Calculated properties

| formula | space group | system | functional | result |
|---|---|---|---|---|
| Rb2K2ZnP2 | R-3m | +1.2% uniaxial strain along [1-100] | RS-DDH | calculated smallest direct gap 2.052 eV |
| carbon diselenide | Pnma | - | DD-RSH-CAM | calculated smallest direct gap 4.649 eV |
| C4H7BrAtNS2 | Cc | - | HSE06 | calculated smallest direct gap 3.579 eV; hole mass (harmonic mean over directions) 5.724 m_e |
| Ba4AgAuO6 | Cmcm | at 15 GPa | PBEsol | calculated smallest direct gap 1.752 eV |
| Nb9AsO25 | P4/n | +3% uniaxial strain along [110] | OFR2 | calculated smallest direct gap 2.417 eV |
| Pb5STe4 | R-3m | +0.75% biaxial strain in the (11-20) plane | HSE06 | calculated smallest direct gap 1.099 eV |
| Ba3ZnP2O | P4/mmm | - | HSE06 | calculated smallest direct gap 1.240 eV; hole mass (harmonic mean over directions) 0.376 m_e |
| RbScS2 | P6_3/mmc | on the lattice of CsScS2 | HSE06 | calculated smallest direct gap 3.330 eV; hole mass (harmonic mean over directions) 0.584 m_e |
| ScSiSe3 | R-3 | +4.5% biaxial strain in the (0001) plane | r²SCANh | calculated smallest direct gap 2.244 eV |
| La2YScO6 | P-6m2 | -2% uniaxial strain along [0001] | rSCAN | calculated smallest direct gap 2.097 eV |
| CdZnGe2As4 | I-4 | - | TPSSh | calculated smallest direct gap 0.572 eV |
| KLi2InF6 | R-3 | - | evGW0@r²SCAN | calculated smallest direct gap 10.43 eV |
| MgHgZnTe3 | Imm2 | +5.4% shear strain between [010] and [001] | TPSS | calculated smallest direct gap 0.769 eV |
| Zn5SeTe4 | I-4m2 | - | HSE06 | calculated smallest direct gap 2.031 eV; shear modulus (Hill average) 25.01 GPa; Young's modulus (Hill average) 64.30 GPa; elastic constant C11 89.18 GPa; elastic constant C12 22.30 GPa; elastic constant C13 38.96 GPa |
| Ge5S2Se2Te | C2/m | - | r2SCAN | calculated smallest direct gap 0.280 eV |
| PbClI | C2/m | - | LDA | calculated smallest direct gap 2.378 eV |